Computed values

Calculations on a vacancy of Al next to interstitial H in zinc-blende AlAs (space group F-43m) (in its lowest form at each charge) with HSE (remark: it may have changed its form; not checked against measurements) yield a change in formation energy at -2% biaxial strain in the (001) plane in the most favourable orientation (charge -1, Fermi level at the valence band top) of -209 meV.
With B3LYP-D4/C-PCM, we obtain for the reaction of H₃O⁺(aq) with the GaN model cluster Ga(OH)F(H₂O)-NHGa(OH)₂(H₂O) that hydrolyzes the Ga–N bond (with 3 extra water molecules treated explicitly, 1 mol L⁻¹ etchant, via hydrolysis) (remark: this method missed its lab check; the metal has fewer neighbors than in many solids, so may react far more easily than its film; the metal may hold too few waters; ωB97M-V's barriers on metals are below measured ones; forms with a further bridge, which can be much lower, were left out) a Gibbs energy rise at 25 °C (between the two points that set ωB97M-V's barrier) of 64.4 kJ/mol.
Calculations on a 5-atom Ti cluster on bare rutile TiO2(110) (lowest flat-lying form) with r²SCAN+rVV10 (remark: depends on the slab's thickness) yield a shortest Ti-Ti distance within the cluster of 2.49 Å, a shortest distance to a surface O atom of 1.89 Å, a net Bader charge on the cluster of 5.36 e, a net Hirshfeld spin moment on the cluster of 3.7 μB and an adhesion energy against the free cluster frozen in this shape (positive if bound) of 17.48 eV.
With r²SCAN+rVV10, we obtain for a C atom (bonded to 3 H and N; one of 4 alike) of intact adsorbed Zr(NEtMe)4 on adsorbate-free Ru (0001) facet (coverage = 0.63/nm2) a shortest bond length C-H of 1.09 Å, a longest bond length C-H of 1.12 Å, a bond length C-N of 1.46 Å and a height above the adsorbate-free surface's top heavy atom of 2.7 Å.
Calculations on the sublimation Er2(OtBu)2(C5H5)4(s) → Er2(OtBu)2(C5H5)4(g) (molecular crystal, space group P21/c, 2 formula units per primitive cell) with r²SCAN+rVV10//rev-vdW-DF2 (remark: the same calculation in rev-vdW-DF2 missed its lab check on differences between like compounds) yield a static sublimation energy (no vibrations) of 179.9 kJ/mol and a sublimation enthalpy at 298 K of 175.8 kJ/mol.
Calculations on gaseous Mg(NEtMe)2 (name: bis(ethylmethylamido)magnesium) with r²SCAN-D4//ωB97X-D3(BJ) (remark: not checked against measurements) yield a vertical ionization energy of 6.40 eV, an adiabatic ionization energy of 6.41 eV, an adiabatic electron affinity of 0.44 eV and an anion vertical detachment energy of 1.16 eV.
With r²SCAN+rVV10, we obtain for the band of the in-plane vibration of H bonded to three Mo (the higher in wavenumber of 2 such; one mode per cell) at the reacting site after the step AlHMe2 → AlMe2* + H* on bare (110)-oriented Mo (supercell cross-section 1.1 nm²) (remark: such values missed their lab check in r2SCAN+rVV10; the product may have lower forms) a harmonic wavenumber of 826 cm-1 and a harmonic wavenumber with D in place of H of 585 cm-1.
With PBE0-D3(BJ)/SMD//B3LYP-D4, we obtain for the attack of H₃PO₄ on Si(OH)₃-OHf(OH)₃ (a cluster representing hafnium silicate) that breaks the Si–O bond in water (microsolvated by 3 extra waters, 1 mol/L etchant, associative route) (remark: this method missed its lab check; the change with temperature is unreliable; the metal has fewer neighbors than in many solids, so may react far more easily than its film; the metal may hold too few waters; forms with a further bridge, which can be much lower, were left out) a log10 of the Eyring rate per bond in s⁻¹ (80 °C, 1 mol/L of etchant) of 0.5 and a log10 of the Eyring rate per bond in s⁻¹ (160 °C, 1 mol/L of etchant) of 2.8.
With r²SCAN, we obtain for the Ga–vacancy complex (GaAl–VAl) in 2H-aluminum nitride (defect charge of -3) a Bader charge of Al (one atom 3.8 Å from the defect's centre) of 2.41 e, a Bader charge of Al (one atom 4.0 Å from the defect's centre) of 2.41 e and a Bader charge of Al (mean over 2 atoms 4.4 Å from the defect's centre) of 2.42 e.
Calculations on gaseous MnH(CO)4 (name: tetracarbonylhydridomanganese) with G0W0@ωB97X-D3(BJ)//ωB97X-D3(BJ) (remark: not checked against measurements) yield a binding energy of occupied level 7 (counted from the highest, with levels of like energy grouped) of 16.3 eV, a binding energy of occupied level 8 (counted from the highest, with levels of like energy grouped) of 16.9 eV, a binding energy of occupied level 9 (counted from the highest, with levels of like energy grouped) of 19.0 eV, a binding energy of occupied level 10 (counted from the highest, with levels of like energy grouped) of 19.7 eV and a binding energy of occupied level 11 (counted from the highest, with levels of like energy grouped) of 35.0 eV.
Calculations on diffusion of the Ta vacancy along the Σ7 (21-30) twin boundary in WC-type TaN with RPBE (remark: not checked against measurements) yield a migration barrier (along [0001]) of 1.67 eV, a migration barrier (along [4-510]) of 3.84 eV, a migration barrier in the easiest direction minus the bulk's of -0.05 eV and a migration barrier in the easiest direction minus the bulk's, plus the segregation energy of 0.00 eV.
With r²SCAN+rVV10, we obtain for monoclinic (P21/c) Hf0.5Zr0.5O2 with Gd on 12.5% of the cation sites and F on 6.25% of the anion sites (stress-free, one quasi-random Hf14Zr14Gd4O60F4 cell) a density of 7.903 g/cm³ and an effective polar phonon frequency of 335 cm-1.